- YTaGe in P4/nmm: SevenNet-0 (machine-learned potential) compression modulus 85 GPa
- NaAuPbTe2 in P-1, neutral Te vacancy, 30-atom cell, from the pure elements: r²SCAN energy of formation 1.84 eV
- Nb3IrPt2 in P4/mmm, (101) face, 10.9-Å-thick slab: GGA-PBEsol surface formation energy 2.96 J m-2
- CsRbNa2SeS in Imm2: r²SCAN volume 30.8 Å³/atom
- Ni5GaAs in P4/mmm, Si substituting for As, 1 in 4: r²SCAN energy of substitution -0.29 eV
- In3Ga2AlN6 in R3, Pb_Ga center (site 1 of 2), 1 of 4 replaced: PBEsol+D3(BJ) (remark: doubtful: the moment doesn't fit the electron count, so bands are partly filled on this k-mesh) calculated gap between the highest occupied and lowest unoccupied levels 0.000 eV
- GaAl2N2P in P3m1: GGA-PBEsol density of states within about 0.4 eV of the Fermi energy 0.082 states/eV per atom
- Ti2CoGa in P4/mmm, Ru_Co center, 1 of 8 replaced: GGA-PBEsol density of states within about 0.4 eV of the Fermi energy 1.006 states/eV per atom, spin polarization around the Fermi energy 2.19 %, maximum local spin moment 0.303 μ_B
- 21R-SiC, Bi_Si center (site 2 of 7), x_Bi = 4.76%: MGGAC (remark: doubtful) net spin magnetic moment per cell 0.449 μ_B, maximum local spin moment 0.042 μ_B
- Co3Sn7 in Im-3m, Ga_Sn center (7-fold site), 1 of 28 replaced: GGA-PBEsol (remark: doubtful) energy of substitution -0.36 eV
- CrPt5 in P4/mmm, (110) face, 5.7-Å-thick slab: r²SCAN calculated electronic band gap 0.00 eV
- Hf2MoPd in P4/mmm: r2SCAN+SOC density of states within about 0.4 eV of the Fermi energy 0.647 states/eV per atom
- Mn2Fe2Co in R-3m, (0001) face, 9.9-Å-thick slab: vdW-DF3-opt1 surface formation energy 2.98 J m-2
- RbInBr2 in C2/c: GGA-PBEsol average high-frequency dielectric constant 4.070, isotropically averaged refractive index n(λ → ∞) 2.018
- MgRh2Si in Cmcm, neutral V_Rh center, 24-atom simulation cell, with respect to the elemental phases: r²SCAN energy of formation 1.92 eV
- PtPdAuBi in F-43m, Pb_Bi center, 1 of 8 replaced: MS-B86bl (remark: doubtful) density of states within about 0.4 eV of the Fermi energy 0.418 states/eV per atom
- MgRuGa in I4mm, (110) surface, 13.5 Å film: r²SCAN density of states within about 0.2 eV of the Fermi energy 0.494 states/eV per atom
- FeTeO3F in P21/c, neutral V_O center (site 1 of 3), 48-atom supercell: HSE12 (remark: not the ground state; doubtful) calculated largest gap near E_F 1.485 eV
- CoSn2 in I4/mcm, Nb substituting for Sn, 1 in 16: DFT-LDA density of states within about 0.4 eV of the Fermi energy 0.615 states/eV per atom
- tetragonal rutile VO2, (101) face, 7.2-Å-thick slab: HSE total magnetic moment per atom 0.33 μB per atom
- CdSbO2Cl in P21/m, (010) surface, 12.0 Å film: HSE calculated lowest direct band-gap energy E_dir 3.530 eV
- RhSn2 in I4/mcm, Sc substituting for Sn, 1 in 16: PET-MAD-S 1.6 (machine-learned potential) energy of substitution -1.78 eV
- AuSnSb in P3m1, neutral V_Au center, 27-atom simulation cell, with respect to the elemental phases: TM (remark: doubtful: it includes the strain energy of another functional's geometry) energy of formation 0.69 eV
- Ta2NbVO10 in Amm2, neutral Nb-on-Ta antisite (site 1 of 2), 28-atom cell: vdW-DF-cx calculated largest gap near E_F 1.976 eV, calculated gap between the highest occupied and lowest unoccupied levels 1.976 eV